Calculated properties

We ran PBEsol on r2SCAN+rVV10 geometries on an unsupported (11-20) nanosheet of 10 cation layers taken from the wurtzite polymorph of AlN (P6_3mc) (H2O uptake: 1 per 27 Å² per face) (remark: not checked against measurements) and found that its energy relative to bulk wurtzite (P63mc) and isolated H2O at 0 K is 136.7 meV per cation.
When a free-standing (100) film of 6 cation layers cut from body-centred tetragonal (P42/mnm) GaN (indexed with a = 5.5 Å, b = 5.5 Å, c = 3.2 Å, (2×1) slab, each surface with 2 adsorbed H2O per 35 Å²) is calculated with LDA on r2SCAN+rVV10 geometries (remark: not checked against measurements), the energy relative to bulk wurtzite (P63mc) and isolated H2O at 0 K is 17.2 meV per cation and the energy of the crystal that it was cut from relative to the bulk wurtzite (P63mc) phase is 124.9 meV per cation.
We ran r2SCAN+rVV10 on an unsupported (10-10) nanosheet of 6 cation layers taken from the wurtzite polymorph of ZnO (P6_3mc) ((2×1) surface cell of 34 Å², 2 H2O adsorbed per side) (remark: not checked against measurements) and found that its energy relative to bulk wurtzite (P63mc) and isolated H2O at 0 K is -25.0 meV per cation.